First-principles data

At the PBEsol on r2SCAN geometries level, gallium impurity atoms dissolved in MoSi<sub>2</sub> (I4/mmm, #139) (Δμ<sub>i</sub> ≤ 0 and vacancy E<sub>f</sub> ≥ 0 as the only bounds on the rich limits, no limits from other compounds) (remark: not checked against measurements; may not be converged with the cell's size; this route is in doubt) shows an activation energy for interstitial diffusion at equilibrium under Mo-rich conditions, referenced to the most stable site of 6.18 eV and an activation energy for interstitial diffusion at equilibrium under Si-rich conditions, referenced to the most stable site of 5.28 eV. At the PBEsol on r2SCAN geometries level, antimony impurity atoms dissolved in TaN (P-6m2, #187) (Δμ<sub>i</sub> ≤ 0 and vacancy E<sub>f</sub> ≥ 0 as the only bounds on the rich limits, no limits from other compounds) (remark: not checked against measurements) shows an activation energy for interstitial diffusion at equilibrium under Ta-rich conditions, referenced to the most stable site of 13.47 eV and an activation energy for interstitial diffusion at equilibrium under N-rich conditions, referenced to the most stable site of 16.14 eV.